Simulation summary

r2SCAN+rVV10 predicts that a Sc2ZrO(021) slab in Cmmm has a work function φ of 3.26 eV.
DFT (r2SCAN) predicts that a D022 ZrAl3(112) slab in I4/mmm has a work function φ of 3.89 eV. Experimentally, ZrAl3 (phase not stated) has a work function of 3.31 eV (1400 K, approximate).
DFT (r2SCAN) gives a Ni4Si(121) slab in I4/m (NSP calculation) a work function φ of 5.12 eV.
DFT (r2SCAN) predicts that the (312) surface of V6CoPd in Pm-3 has a work function φ of 3.95 eV.